Simulation summary

With a mean-field microkinetic model on RPBE//rev-vdW-DF2 (worse than guessing on published processes), we obtain for thermal ALD of copper on the (111) surface of Cu from [Cu(N,N'-dimethylacetamidinate)]2 and then O<sub>3</sub> (doses: 10 Pa for 2 s then 100 Pa for 10 s, with 5 s purges, Me-amd: N,N'-dimethylacetamidinate) (remark: this model missed its lab check; the growth of metal is probably false, as such processes give oxides; the precursor already loosens a ligand as it lands; the model has no sink for the precursor's carbon, so any that stays limits growth; saturation is unsure, as dense layers rebuild the surface; unlimited, CVD-like growth from an endless supply of gas) a net Cu growth per cycle (400 °C) of 0.17 atoms/nm².